DFT results

According to DFT (r2SCAN), a Zn atom (bonded to 4 O; 3.96 Å from the defect) at an O vacancy (charge +2; the missing O was bonded to 1 In, 1 Ga and 2 Zn; nearest metals Zn at 1.8 Å, Zn at 1.8 Å, Ga at 2.7 Å, In at 3.0 Å and Zn at 3.0 Å) in amorphous InGaZnO4 cooled from the melt at 3 K/ps (remark: not checked against measurements; a learned potential made the glass; includes a lasting rearrangement of the glass; without the cell's charged background, about 0.2 eV higher per unit of positive charge; with the core hole its sign may differ) has an initial-state Zn 1s binding-energy shift (relative to its element's mean in the defect-free film) of 0.42 eV and an initial-state Zn 1s binding-energy shift (relative to the same atom without the defect) of 0.36 eV.